Simulation summary

Calculations on Ti$_{2}$ZrVGe$_{2}$ [P$\bar{4}$m2, #115] with TPSS yield a density of states within about 0.2 eV of the Fermi energy of 0.902 states/eV per atom.